Formula & System & Theory & Shortest bond from adsorbate F to surface Mo [Å] \\
\hline
incoming F atom adsorbed on Mo(321) with 7.2 F per nm² already on the surface & lateral cell area: 1.11 nm² & rev-vdW-DF2 & 2.12 \\